| Formula | Case | Functional | Remark | ⁷¹Ga quadrupolar coupling constant C_Q [MHz] |
|---|---|---|---|---|
| amorphous InGaZnO4 (cooled at 270 K/ps) | Ga atom (bonded to 4 O; 2.69 Å from the defect) at interstitial H (charge +1; as a hydroxyl; nearest metals Ga at 2.3 Å, Ga at 2.7 Å, Zn at 2.7 Å, In at 2.8 Å and Zn at 3.0 Å) | LAK on r2SCAN geometries | such values missed their lab check; a learned potential made the glass | 18.5 |